First-principles data

gaseous TiCl2(NMe2)⁻, triplet, anion of: dichloro(dimethylamido)titanium / ωB97X-D3(BJ) / center–ligand internuclear distance R(Ti–Cl) 2.372 Å / Ti–N interatomic distance 1.976 Å / Cl–Ti–Cl interatomic angle 118 deg / Cl–Ti–N interatomic angle 121 deg
WSi2 [No. 139], vacancy-assisted copper migration, substitutional on the W site, paired with V_W / RPBE on r2SCAN geometries (remark: not checked against measurements; may not be converged with the cell's size) / binding energy of the solute–vacancy pair (positive values mean binding) 0.31 eV
clean (110) surface of RuAl, surface Ru atom (bonded to 6 Al and 4 Ru, and to O of the adsorbate; 0.1 Å above the adsorbate-free surface's top heavy atom) beside intact adsorbed WOCl4, areal coverage of 1.00 per square nanometer / r2SCAN on r2SCAN+rVV10 geometries (remark: at best metastable, as a reacted form is lower) / Bader charge on Ru in the ground state -1.47 e / Bader charge on core-ionised Ru, counting the hole's positive charge -1.34 e
Cu at the Σ9 (221)[1-10] symmetric tilt grain boundary in fcc Ir, one solute atom per 0.89 nm² / r2SCAN meta-GGA (remark: not checked against measurements) / E_seg^FS (substitutional site in bulk Ir → most stable site on either fracture surface, negative = bound) -0.81 eV
BAs [No. 216], substitutional Si solute on the As site at a coherent (111) twin boundary, rotation twin, q = -1 / HSE06 on r2SCAN geometries (VASP) (remark: not checked against measurements; uncertain by about 0.005 eV from the potential step across the fault) / dopant segregation energy at the site closest to the fault plane, taken from the side of the polar fault with the lower dopant energy, negative values meaning segregation is favored 0.006 eV / dopant segregation energy at the most favorable site near the fault, taken from the side of the polar fault with the lower dopant energy, negative values meaning segregation is favored -0.008 eV
ligand-exchange pathway from TiF4 + BCl3 to TiClF3 + BCl2F in the gas phase / PBE0-D3(BJ)//ωB97X-D3(BJ) (remark: not checked against measurements; part of the path wasn't followed, so the barrier may be higher) / enthalpy of the singlet transition state relative to the separated reactants at 298 K 18.6 kJ/mol
OSiO* on Ru(10-15) / RPBE//rev-vdW-DF2 (remark: the same calculation in rev-vdW-DF2 missed its lab check) / ΔE_form with H2O, SiH4 and H2 gases as the energy reference -2.31 eV
AlAs [No. 216], 90° Shockley partial dislocation, Burgers vector 1/6⟨112⟩, line along ⟨110⟩, glide plane (111), core structure: glide set, with the double-period reconstruction, dipole array with cores 20 Å apart / r2SCAN meta-GGA (remark: not checked against measurements) / d_min(Al-As) at the Al core 2.40 Å / d_max(Al–As) at the Al core 2.60 Å / minimum Al-Al bond length at the Al core 2.57 Å / max. Al-Al bond length, Al core 2.58 Å